Relaxed structures from a DFT study of the recoil ejection of O from the surface of initially bare cubic TaN(100), then modified (added O: 7.8 per nm²)

They can include metastable forms, forms that only their symmetry keeps from distorting, and reference structures, such as a clean host or a free molecule. Many lattices were held, and may come from another functional. Learned potentials proposed many of the starting structures, and made any amorphous part.

A slab (32 N, 6 O and 32 Ta atoms, net moment 3.5 μB), relaxed in r2SCAN with the first 32 atoms held:
70
Lattice="8.7743 0 0 0 8.7743 0 0 0 22.9" pbc="T T F"
N 0 0 2
Ta 2.194 0 2
N 4.387 0 2
Ta 6.581 0 2
Ta 0 2.194 2
N 2.194 2.194 2
Ta 4.387 2.194 2
N 6.581 2.194 2
N 0 4.387 2
Ta 2.194 4.387 2
N 4.387 4.387 2
Ta 6.581 4.387 2
Ta 0 6.581 2
N 2.194 6.581 2
Ta 4.387 6.581 2
N 6.581 6.581 2
Ta 0 0 4.194
N 2.194 0 4.194
Ta 4.387 0 4.194
N 6.581 0 4.194
N 0 2.194 4.194
Ta 2.194 2.194 4.194
N 4.387 2.194 4.194
Ta 6.581 2.194 4.194
Ta 0 4.387 4.194
N 2.194 4.387 4.194
Ta 4.387 4.387 4.194
N 6.581 4.387 4.194
N 0 6.581 4.194
Ta 2.194 6.581 4.194
N 4.387 6.581 4.194
Ta 6.581 6.581 4.194
N 0.074 4.475 6.331
N 6.508 6.493 6.331
N 0.026 0.073 6.445
N 4.4 0.121 6.365
N 2.181 2.072 6.365
N 6.555 2.121 6.445
Ta 4.424 2.372 6.507
Ta 6.616 4.274 6.541
Ta 2.312 4.35 6.479
N 4.463 4.492 6.459
N 2.118 6.476 6.459
Ta 4.269 6.618 6.479
Ta 8.739 6.694 6.541
Ta 2.157 8.597 6.507
Ta 8.696 2.254 6.551
Ta 6.659 8.714 6.551
Ta 4.362 0.031 8.387
Ta 2.219 2.163 8.387
N 2.327 0.124 8.512
N 4.253 2.07 8.513
Ta 0.003 4.324 8.476
Ta 6.578 6.644 8.476
N 6.541 4.385 8.588
N 0.04 6.583 8.588
N 2.18 4.335 8.686
N 4.401 6.633 8.686
N 6.519 0.021 8.757
N 0.062 2.173 8.757
Ta 3.29 5.484 9.783
Ta 7.678 1.097 9.86
Ta 6.509 4.32 10.463
Ta 0.072 6.648 10.463
O 8.563 4.61 10.639
O 6.792 6.358 10.639
O 4.585 4.56 10.828
O 1.996 6.408 10.828
O 6.745 2.412 10.879
O 8.609 8.556 10.879
